DFT results

| Formula | Symmetry | System | Method | Computed Eg [eV] | lab value |
|---|---|---|---|---|---|
| Li4SnSiS6 | P1 | +1.5% uniaxial strain along [100] | r2SCANh | 3.56 | - |
| Al2B2P3N | P3m1 | - | OFR2 | 0.00 | - |
| chalcopyrite silver gallium diselenide | - | - | revPBE0 | 2.12 | band gap = 1.8 eV (chalcopyrite, 298 K, direct) |
| C5FeO5 | C2/c | at 3 GPa | r2SCAN+rVV10 | 3.69 | - |
| UNI | - | nanosheet | PBEsol+U | 1.03 | - |
| SrCu2O3 | Cmmm | uniaxially strained by +1.5% along [001] | DFT-PBEsol | 0.00 | - |
| Zr2CoNiBi2 | P-4m2 | - | r2SCAN+rVV10 | 0.00 | - |
| Li2BaGeSTeSe2 | Cm | at the lattice parameters of Li2BaSiSTeSe2 | HSEsol | 1.87 | - |